Computed values

With DFT-HSE06, we obtain for CaMnSi2O6 [R-3] (uniaxial [11-20] strain of -3%, laterally clamped) a largest local magnetic moment (spin contribution) of 4.455 Bohr magnetons and a uniaxial stress (tension positive) of -5.950 GPa.
With DFT-r2SCAN, we obtain for Ta2CN [P3m1] ((0001) in-plane biaxial strain of -2%) a cell length a of 3.186 angstrom, a cell length c of 5.992 angstrom, a volumetric mass density of 12.23 g/cm³, an avg. NN distance r_NN of 2.034 angstrom, a minimum distance from N to its nearest neighbors of 2.028 angstrom and a maximum distance from N to its first-shell neighbors of 2.091 angstrom.
Calculations on chalcopyrite Ga0.5Al0.5N ((001) in-plane biaxial strain of -0.75%) with DFT-r2SCAN yield a lattice strain perpendicular to the (001) planes of 0.793 %.
Calculations on SrCuPtGe2 [I-4m2] with optPBE-vdW yield a density of states N(E) averaged over approximately E_F ± 0.2 eV of 0.492 states/eV per atom.
Calculations on ordered In0.75Ga0.25 [Pm-3m] with PET-OMAD-S (machine-learned potential) yield a mean atomic volume of 23.8 Å³ per atom.
With r²SCAN+D4, we obtain for CaHOF [R3m] (+0.8% biaxial strain in the (0001) plane) a calculated bandgap of 5.43 eV.
With DFT-r2SCAN, we obtain for AgPt [P4/nmm] (SL with (m, n) = (2, 2)) a density of states N(E) averaged over approximately E_F ± 0.4 eV of 0.743 states/eV per atom, a directionally averaged bare plasma frequency of 6.163 eV, an in-plane Drude plasma frequency of 6.864 eV, a Drude plasma energy ħω_p along the c axis of 4.440 eV, a bulk resistivity × MFP, directional mean of 8.900 10⁻¹⁶ Ω m² and a ρ_0λ within the basal plane of 7.237 10⁻¹⁶ Ω m².
Calculations on Mg3Sc3Rh2 [P-62m] with r²SCAN+rVV10 yield a mean atomic volume of 19.7 Å³ per atom.